Compound & Space group & System & Theory & Remark & Result \\
\hline
α-Al2O3 & R-3c & Ge on Al's site next to Zn on Al's site, charge +1, spin 1/2, about C1 symmetry, nucleus: O with 3 Al at 1.85 to 1.95 Å and 1 Zn at 1.93 Å, 2.7 Å from the atom with the most spin & DFT-HSE06 & - & ¹⁷O isotropic hyperfine coupling constant -23.1 MHz; ¹⁷O dipolar hyperfine coupling T (A∥ = a_iso + 2T) -26.3 MHz; ¹⁷O quadrupole coupling constant -3.98 MHz; η_EFG 0.74; integrated spin magnetization in the atom's Voronoi volume 0.153 electrons; integrated s spin density inside the atomic PAW sphere 0.004 electrons \\
monoclinic ZrO₂ & - & Nb_Zr defect, charge -1, spin 1, about C1 symmetry, nucleus: O with 3 Zr at 2.15 to 2.22 Å and 1 Nb at 2.28 Å, 2.28 Å from the atom with the most spin & DFT-HSE06 & - & ¹⁷O isotropic hyperfine coupling constant 0.67 MHz; ¹⁷O dipolar hyperfine coupling T (A∥ = a_iso + 2T) 1.46 MHz; ¹⁷O quadrupole coupling constant 0.42 MHz; η_EFG 0.71; integrated spin magnetization in the atom's Voronoi volume 0.045 electrons; p contribution to the site's PAW-sphere spin magnetisation 0.007 electrons \\
monoclinic HfO2 & P21/c & Si on Hf's site next to Si on Hf's site, charge -1, spin 1/2, about C1 symmetry, nucleus: O with 1 Si at 1.68 Å and 2 Hf at 2.10 to 2.18 Å, 1.68 Å from the atom with the most spin & DD-PBE0 on HSE06 geometries & this charge is never the stable one & ¹⁷O isotropic hyperfine coupling constant -49.5 MHz; ¹⁷O dipolar hyperfine coupling T (A∥ = a_iso + 2T) -9.65 MHz; ¹⁷O quadrupole coupling constant -2.92 MHz; integrated spin magnetization in the atom's Voronoi volume 0.057 electrons \\